Simulation summary

| Compound | Space group | Functional | Result |
|---|---|---|---|
| ordered Si₀.₅Sn₀.₅ | Fm3̄m, #225 | PBE | electronic density of states near the Fermi level (within about 0.2 eV) 0.546 states/eV per atom; average Fermi velocity 12.64 10⁵ m/s; ΔE relative to R3m 135.6 meV/atom |
| B4Al4NP7 | Cm | SevenNet-0 (machine-learned potential) | lowest q = 0 optical phonon frequency ν_opt (minus sign if imaginary) -480.6 cm-1 |